With RPBE at r2SCAN's lattice, we obtain for P on C's site next to interstitial C in 4H-SiC (P63mc) (4H polytype, charge +1, C1 symmetry, local vibrational mode: the highest of 2, mainly a stretch of C-C) a harmonic wavenumber of 1175 cm-1.
Calculations on the reaction Si-O + CH3OH → Si-OCH3 + H-O of one molecule with one Si-O bond in carbon-doped oxide (SiCOH) with two CH3 for every three Si (amorphous Si₂₇C₁₈O₄₅H₅₄ model) (averaged over 3 representative bonds) with r2SCAN+rVV10 (remark: barely checked against measurements; the glass is a bond-switching model; probably about 0.2 eV too low, to judge by coupled cluster on molecules) yield a transition-state energy (relative to the free gas and the empty glass) of 1.29 eV and an activation barrier (from the molecule's lowest state beside the bond) of 1.79 eV.
Calculations on a surface Hf atom (bonded to 5 O and F; 3.2 Å below the surface's top heavy atom; one of 2 alike) of F/a-HfO₂ at 6.7 F atoms nm⁻² with HSE06 ΔSCF on r2SCAN+rVV10 geometries (remark: its lab check passed, but had no case like this; one small patch, and a learned potential made the glass; the surface is metastable, as it has a lower form; its calibration, in a metal, may not carry over; less sure for a transition metal in a compound) yield a core-level Hf 4f7/2 binding energy (from the vacuum level, calibrated to one measured line) of 22.56 eV.
With ωB97M-V/SMD//B3LYP-D4, we obtain for the first transition state in the aqueous cleavage of the Si-O bond of Si(OSiH3)2(OH)-OSiH3 (a cluster model of SiO2) by HF2⁻ with NH4⁺ (3 further explicit waters, etchant at 1 mol/L, its parts already together, associative path; at this point: Si-F forms) a Si-O Wiberg bond order (bond to the leaving group) of 0.62, an intrinsic atomic orbital charge on the central Si of 1.89 e, an intrinsic atomic orbital charge on the leaving O of -1.01 e and a Si-F Wiberg bond order (forming bond) of 0.20.
Calculations on gaseous FeOCl (name: chlorooxoiron) with B2GP-PLYP-D3(BJ)//ωB97X-D3(BJ) (remark: not checked against measurements; a ground state's spin is unsure) yield a vertical ionization energy of 11.41 eV, a vertical electron affinity of 2.36 eV and an adiabatic electron affinity of 2.44 eV.
With LAK + Boltzmann transport with a constant mean free path, we obtain for NaPt3O4 (Pm-3n) (r2SCAN structure) (remark: the same calculation in r2SCAN missed its lab check) an apparent carrier density from the size of the mean Hall coefficient at 295 K of 51.3 ×10²² cm⁻³ and a Hall mobility at 295 K per nm of mean free path of 0.0536 cm²/(V s).
Calculations on an O atom (bonded to 3 In and 1 Zn at 2.04 to 2.24 Å) in a-In-Zn-O (cation ratio In:Zn = 5:1) (pristine, quenched model 1) with DFT (r2SCAN) (remark: such values missed their lab check; a learned potential made the glass) yield a quadrupole coupling C_Q of ¹⁷O of -2.74 MHz and a field-gradient asymmetry η of 0.87.
With r2SCAN+rVV10, we obtain for tetragonal (P42/nmc) ZrO2 with Gd on 6.25% of the cation sites and compensating vacancies on 1.56% of the O sites (clamped to the polar phase's (111) plane at +2% biaxial strain, in its own lowest orientation, one quasi-random Zr30Gd2O63 cell) (remark: the tetragonal cell is distorted, and is tetragonal only on average) a volume per cation site of 34.62 Å³ and a mean in-plane stress (positive if tensile) of 4.2 GPa.